Computed values

crystal, symmetry, theory, calculated bandgap energy [eV], observed
Rb4TiTe4, I-42m, hybrid DFT (HSE06), 2.3, -
trigonal MnSe, P-3m1, hybrid DFT (HSE06), 2.7, "MnSe (NaCl type, Fm-3m): band gap 2.5 eV"
cubic HfNiB, F-43m, DFT (PBE), 0.0, -
orthorhombic KTl2AuO2, Pnnm, rev-vdW-DF2, 0.5, -